Computed values

Formula & Symmetry & Functional & Remark & Result \\
\hline
ordered ZnTe$_{0.5}$Se$_{0.5}$ & Cm & r²SCAN + spin-orbit coupling & - & undoped Seebeck coefficient with scattering by density of states (900 K) -818 μV/K \\
Ba2ZnSb2 & Ibam & HSE06 + spin-orbit coupling & - & undoped Seebeck coefficient with scattering by density of states (300 K) 455 μV/K; undoped Seebeck coefficient with scattering by density of states (600 K) 236 μV/K; undoped Seebeck coefficient with scattering by density of states (900 K) 138 μV/K \\
CdZn$_2$Te$_3$ & Cc & HSE06 + spin-orbit coupling & - & undoped Seebeck coefficient with scattering by density of states (900 K) -948 μV/K \\
DyCuSn & P6$_3$mc & r²SCAN + spin-orbit coupling & The undoped crystal's own electrons and holes change the coefficient by 10 μV/K or more up to 10²⁰ per cm³ at 300 K, up to 10²⁰ at 600 K and up to 10²¹ at 900 K, and the second set's often at heavier doping and lower temperature too. Those values, of which some even have their sign reversed, hang on the overlap, and on giving electrons and holes the same relaxation time. r2SCAN can close a real gap. In the DFT code and without spin-orbit coupling, HSE06 gives these bands no gap & undoped Seebeck coefficient with scattering by density of states (300 K) 10 μV/K; undoped Seebeck coefficient with scattering by density of states (600 K) 24 μV/K; undoped Seebeck coefficient with scattering by density of states (900 K) 27 μV/K \\
GeAs$_2$ & Pbam & HSE06 + spin-orbit coupling & - & undoped Seebeck coefficient with scattering by density of states (600 K) -913 μV/K; undoped Seebeck coefficient with scattering by density of states (900 K) -558 μV/K \\
TiP-type HfP & - & r²SCAN + spin-orbit coupling & The undoped crystal's own electrons and holes change the coefficient by 10 μV/K or more up to 10²¹ per cm³ at 300 K, up to 10²¹ at 600 K and up to 10²¹ at 900 K, and the second set's often at heavier doping and lower temperature too. Those values, of which some even have their sign reversed, hang on the overlap, and on giving electrons and holes the same relaxation time. r2SCAN can close a real gap & undoped Seebeck coefficient with scattering by density of states (300 K) -7 μV/K; undoped Seebeck coefficient with scattering by density of states (600 K) -12 μV/K; undoped Seebeck coefficient with scattering by density of states (900 K) -12 μV/K \\
skutterudite RhSb$_3$ & - & r²SCAN + spin-orbit coupling & The undoped crystal's own electrons and holes change the coefficient by 10 μV/K or more up to 10¹⁸ per cm³ at 300 K, up to 10¹⁹ at 600 K and up to 10¹⁹ at 900 K, and the second set's often at heavier doping and lower temperature too. Those values hang on the gap, and on giving electrons and holes the same relaxation time. HSE06 gives these bands a gap of 0.09 eV & undoped Seebeck coefficient with scattering by density of states (300 K) 69 μV/K; undoped Seebeck coefficient with scattering by density of states (600 K) 39 μV/K; undoped Seebeck coefficient with scattering by density of states (900 K) 31 μV/K \\
PrAgSn & P6$_3$mc & HSE & - & undoped Seebeck coefficient with scattering by density of states (300 K) 34 μV/K; undoped Seebeck coefficient with scattering by density of states (600 K) 69 μV/K; undoped Seebeck coefficient with scattering by density of states (900 K) 63 μV/K \\
c-BAs & - & HSE06 + spin-orbit coupling & - & undoped Seebeck coefficient with scattering by density of states (900 K) 318 μV/K \\
Ba$_2$PCl & R$\bar{3}$m & r²SCAN + spin-orbit coupling & The undoped crystal's own electrons and holes change the coefficient by 10 μV/K or more up to 10¹⁸ per cm³ at 900 K, and the second set's often at heavier doping and lower temperature too. Those values hang on the gap, and on giving electrons and holes the same relaxation time. r2SCAN usually makes a gap too narrow. HSE06 gives these bands a gap of 1.81 eV & undoped Seebeck coefficient with scattering by density of states (900 K) -774 μV/K \\
CdIn2GeN4 & I-42m & HSE06 + spin-orbit coupling & - & undoped Seebeck coefficient with scattering by density of states (900 K) -584 μV/K \\
Ga$_2$Te$_3$ & Cc & HSE06 + spin-orbit coupling & - & undoped Seebeck coefficient with scattering by density of states (600 K) 357 μV/K; undoped Seebeck coefficient with scattering by density of states (900 K) 214 μV/K \\